Mg2SeTe (I-42d) | DFT-r2SCAN (remark: without LO-TO splitting) | highest Γ-point phonon frequency 306 1/cm
LiFeBr4 (#82), on the lattice of LiFeCl4 | DFT-r2SCAN (remark: without LO-TO splitting) | highest Γ-point phonon frequency 354 1/cm
In2Ga2Al3P7 (#160) | PET-OMat-S (machine-learned potential) (remark: without LO-TO splitting) | highest Γ-point phonon frequency 446 1/cm
In3GaB2P6 (#156), on the lattice of In3GaB2As6 | DFT-r2SCAN (remark: without LO-TO splitting) | highest Γ-point phonon frequency 682 1/cm
La2BiSb (#123) | DFT-PBEsol (remark: without LO-TO splitting) | highest Γ-point phonon frequency 129 1/cm
ZnGeO3 (Amm2), +2.4% uniaxial strain along [010], other dimensions held | r²SCAN+D3(BJ)-ATM (remark: without LO-TO splitting) | highest Γ-point phonon frequency 817 1/cm
Rb2Na2MgZn3As4 (#42), at 4.5 GPa | PET-OMat-S+D3(BJ) (machine-learned potential) (remark: without LO-TO splitting) | highest Γ-point phonon frequency 323 1/cm
titanium monoselenide (TiSe) (#194), +0.5% uniaxial strain along [0001] | DFT-r2SCAN (remark: without LO-TO splitting) | highest Γ-point phonon frequency 262 1/cm
CaScNi2Ga2 (#164) | MACE-MPA-0 (machine-learned potential) (remark: without LO-TO splitting) | highest Γ-point phonon frequency 227 1/cm
AgZn2AlS4 (#121) | DFT-r2SCAN (remark: without LO-TO splitting) | highest Γ-point phonon frequency 447 1/cm
YCo3B2 (#191), at 5 GPa | PET-OMat-S (machine-learned potential) (remark: without LO-TO splitting) | highest Γ-point phonon frequency 627 1/cm
Pb4CGe3 (#115), -3% biaxial strain in the (001) plane | rev-vdW-DF2 (remark: without LO-TO splitting) | highest Γ-point phonon frequency 379 1/cm
YVS4 (P-1), at 1 GPa | r²SCAN+D3(BJ) (remark: without LO-TO splitting) | highest Γ-point phonon frequency 543 1/cm
KIrSe2 (#160) | DFT-r2SCAN (remark: without LO-TO splitting) | highest Γ-point phonon frequency 216 1/cm
ScCu5 (#191) | SevenNet-0 (machine-learned potential) (remark: without LO-TO splitting) | highest Γ-point phonon frequency 311 1/cm
Cu2CdPbS2Se2 (#5), +3.6% shear strain between [010] and [100] | PET-MAD-S 1.6 (machine-learned potential) (remark: without LO-TO splitting) | highest Γ-point phonon frequency 286 1/cm
HfPt5Al4 (#123) | SevenNet-0 (machine-learned potential) (remark: without LO-TO splitting) | highest Γ-point phonon frequency 308 1/cm
RbAuH2I4 (I222) | MACE-MPA-0 (machine-learned potential) (remark: without LO-TO splitting) | highest Γ-point phonon frequency 877 1/cm
RuNi3Si2 (#99) | DFT-PBEsol (remark: without LO-TO splitting) | highest Γ-point phonon frequency 478 1/cm
cubic ReO3 (Pm-3m), at 12 GPa | DFT-r2SCAN (remark: without LO-TO splitting) | highest Γ-point phonon frequency 789 1/cm
Li2PbS3 (#44) | PET-MAD-S 1.6 (machine-learned potential) (remark: without LO-TO splitting) | highest Γ-point phonon frequency 384 1/cm
TiCuZnIn (#216) | MACE-MPA-0 (machine-learned potential) (remark: without LO-TO splitting) | highest Γ-point phonon frequency 178 1/cm
Sc6CoNi3Zn2 (#107), +0.8% biaxial strain in the (001) plane | MACE-MPA-0 (machine-learned potential) (remark: without LO-TO splitting) | highest Γ-point phonon frequency 219 1/cm
wurtzite BeS (P63mc) | DFT-PBEsol (remark: without LO-TO splitting) | highest Γ-point phonon frequency 616 1/cm